Compound & System & Method & Remark & Change in peak energy of the proposed reaction pathway from the clean surface, both referenced to the gas phase [eV] \\
\hline
BH$_3$(ads) → BH$_2$(ads) + H(ads) on Ir(111) with 1.9 nm⁻² of preadsorbed hexafluoroacetylacetonate & 1.61 nm² cell, hfac: hexafluoroacetylacetonate & rev-vdW-DF2 & this method missed its lab check on clean surfaces' barriers; no saddle was found on the path; the clean surface's cell may differ in width; the clean surface's value is doubtful & 0.27 \\
RuF5(ads) → RuF4(ads) + F(ads) over Si-precovered (14.4 per nm²) Ru/Si-terminated RuSi(110) of the CsCl type & 0.97 nm² of surface per periodic cell & r2SCAN+rVV10//rev-vdW-DF2 & the same calculation in rev-vdW-DF2 missed its lab check on clean surfaces' barriers; no saddle was found on the path; the clean surface's value is doubtful; further bonds break past the saddle & -1.60 \\